Simulation summary

Sn₂CdO₂Cl₂ in C2/m, in the unit cell of Sn₂ZnO₂Cl₂ by HISS -> theoretical band-gap energy 3.25 eV
GaIn₃As₄ in P2/m, at 6 gigapascals by GGA-PBEsol (remark: without LO-TO splitting) -> ω_max(Γ) 218 1/cm
TaMo₆ in R-3m by r²SCAN -> e-ph resistivity at 300 K (I ∥ ab) 6.329 μΩ cm, 300 K lattice-scattering resistivity along c 5.827 μΩ cm, λ 0.293, conduction-electron mean free path at 300 K 15.59 nm
In₂AlP₂As in Cm, at 2 gigapascals by HSE -> theoretical band-gap energy 1.78 eV
Pb₄MgS₃Se₂ in I4mm by GGA-PBEsol (remark: without LO-TO splitting) -> ω_max(Γ) 265 1/cm
HgZn3OTe3 in R3m by SevenNet-l3i5 (machine-learned potential) -> average volume per atom 26.7 Å^3/atom
NiCuTe in F-43m, at 10 gigapascals by r²SCAN -> average DOS within approximately ±0.2 eV of the Fermi level 0.449 states/eV per atom, ⟨vF⟩ 6.826 10⁵ m/s
MgMnCo2 in P4/mmm, -2.25% biaxial strain in the (001) plane, other dimensions held by r²SCAN (remark: without LO-TO splitting) -> ω_max(Γ) 316 1/cm
Mg₇HgO₈ in Cmmm by WC -> direction-averaged hole mass mh (harmonic mean) 1.367 m₀
LiZn₂AlS₄ in I-42m by DSH -> theoretical Eg^dir 4.888 eV
Zn₄SSe₂Te in P3m1 by PET-OMat-S (machine-learned potential) -> C44 20.25 GPa, isotropic Poisson ratio (VRH) 0.299, longitudinal sound velocity vl (polycrystalline) 4.173 km s⁻¹, transverse sound velocity vt of the polycrystalline aggregate 2.236 km s⁻¹, Debye temperature from elastic constants 257.1 K
elpasolite K₂LiAlH₆, ε_biax = +1.6% in the (001) plane by TASK -> theoretical Eg^dir 5.283 eV
InAsO₄ in Cmcm by HSE -> unit cell dimension a 5.574 Å, b-axis lattice constant 8.291 Å, c 6.882 Å, calculated density 5.299 g/cm³, average nearest-neighbor distance 1.746 Å
CaMgPtGe₂ in I-4m2 by SOGGA11 -> average DOS within approximately ±0.2 eV of the Fermi level 0.322 states/eV per atom
Hf₃ZrAl₂ in P-3m1, in the unit cell of Hf₃NbAl₂ by GGA-PBEsol -> ρλ along the c-axis 8.725 10⁻¹⁶ Ω m²
BaSrCa₂O₄ in Cmmm by PBEsol+D3(BJ) -> theoretical band-gap energy 2.37 eV
Ti₆PdAs₂ in P-62m by r²SCAN -> intrinsic resistivity at 300 K 61.4 μΩ cm
double perovskite Ba₂ScTaO₆ in Fm-3m by BEEF-vdW -> formation energy per atom -3.29 eV/atom
Ca₂IrRhN₂ in Pmmm, in the unit cell of Sr₂IrRhN₂ by vdW-DF (remark: without LO-TO splitting) -> ω_max(Γ) 811 1/cm
β-Si3N4 in P63/m, +2% uniaxial strain along [0001], other dimensions held by DD-r²SCANH -> theoretical band-gap energy 6.52 eV; vs observed: unstrained Si3N4 (amorphous): band gap 5.0 eV (stoichiometric)
Sc₄As₃S in Cmmm by MS-PBEl -> average DOS within approximately ±0.2 eV of the Fermi level 0.224 states/eV per atom
ZrMo2O8 in Pmn21, -1% uniaxial strain along [010] by r²SCAN -> softest optical mode frequency at q = 0 (negative if unstable) 29.54 1/cm, mean clamped-ion dielectric constant 3.475, directionally averaged long-wavelength refractive index 1.864
Cd₂CuZnO₄ in P-42m by r²SCAN (remark: doubtful: it relaxed to a cell whose proportions differ from the given one's by over 8%) -> net magnetization 0.12 Bohr magnetons per atom
HgTe in P42/mnm by MS0 -> formation energy per atom -0.21 eV/atom; vs observed: HgTe (F-43m): formation enthalpy -33.9 kJ/mol (298 K)